Computed values

a-InGaZnO4 terminated by OH at an areal density of 6.9 nm⁻², band of the umbrella of CH3 bonded to C (mixed with the wag of CH2 bonded to C and N; 2 modes per cell) at the reacting site before the step O-H* + O-SiH2(NEt2)* → (O)2SiH2* + HNEt2 (earlier: SiH2(NEt2)2 binds at O-H and loses NEt2 as HNEt2), cell area 1.2 nm² / r²SCAN+rVV10 (remark: such values missed their lab check in r2SCAN+rVV10; one small patch, and a learned potential made the glass) / harmonic vibrational frequency (intensity-weighted average): 1391 cm-1